First-principles data

zincblende GaP, point defect Ga_{P}, charge -1, spin 1/2, about Cs symmetry, nucleus: P with 4 Ga at 2.35 to 2.41 Å, 3.78 Å from the atom with the most spin, mean of 2 alike | DD-PBE0 on HSE06 geometries (remark: the isotropic part lacks core polarization) | isotropic ³¹P hyperfine coupling constant 59.9 MHz | ³¹P dipolar HFC A_dip (A∥ = A_iso + 2A_dip) 16.2 MHz